[r2SCAN+U] RbTiF4 in Cmcm: maximum atomic magnetic moment μ_max = 0.70 μ_B, net magnetization = 0.00 T, energy by which FM order is favored over the best competing order = -18 meV per magnetic atom